Calculated properties

With DFT (r2SCAN), we obtain for ordered PbSr<sub>0.5</sub>Ca<sub>0.5</sub>Te<sub>2</sub> [P2/m] a formation energy per atom of -1.22 eV per atom.

With r²SCAN+D3(BJ), we obtain for SrCd4Ge3 [P4/mmm] a formation energy per atom of -0.19 eV per atom.

Calculations on ordered Sn<sub>0.4</sub>Ge<sub>0.6</sub>Se<sub>0.4</sub>Te<sub>0.6</sub> [Imm2] with DFT (r2SCAN) yield a formation energy per atom of -0.14 eV per atom.

Calculations on ordered Na<sub>0.75</sub>Li<sub>0.25</sub>AlC [P-6m2] with DFT (r2SCAN) yield a formation energy per atom of 0.09 eV per atom.

Calculations on PtMo<sub>2</sub>NbSe<sub>8</sub> [P2/m] with r²SCAN+rVV10 yield a formation energy per atom of -0.50 eV per atom.

With SevenNet-0 (machine-learned potential), we obtain for Al<sub>2</sub>Cu<sub>4</sub>NiTi [Pmmm] (remark: doubtful: it relaxed to a cell whose proportions differ from the given one's by over 8%) a formation energy per atom of -0.25 eV per atom.

With DFT-PBEsol, we obtain for triclinic AgCuGa$_{2}$Te$_{3}$Se [#1] (P1 order with 50% unlike pairs) a formation energy per atom of -0.23 eV per atom.

With DFT-PBEsol, we obtain for ordered Cd<sub>0.5</sub>Hg<sub>0.25</sub>Zn<sub>0.25</sub>Te [Cm] a formation energy per atom of -0.32 eV per atom.